Simulation summary

We ran DFT (r2SCAN) on wurtzite magnesium selenide and found that its clamped-ion dielectric permittivity ε(∞) is 4.24. Measurements on MgSe (rock-salt, Fm-3m) find an electronic permittivity of 5.95.
When Li2CN2 in R-3m is calculated with DFT (r2SCAN), the clamped-ion dielectric permittivity ε(∞) is 2.81, the frequency of the lowest Γ-point optical mode is 197 cm^-1 and the maximum zone-center phonon frequency with LO-TO splitting is 2226 cm^-1.
When tetragonal bismuth oxychloride in P4/nmm is calculated with DFT (r2SCAN), the clamped-ion dielectric permittivity ε(∞) is 5.54.
We ran DFT (r2SCAN) on MgGa2Te4 in I-42m and found that its clamped-ion dielectric permittivity ε(∞) is 7.90, its frequency of the lowest Γ-point optical mode is 59 cm^-1 and its maximum zone-center phonon frequency with LO-TO splitting is 266 cm^-1.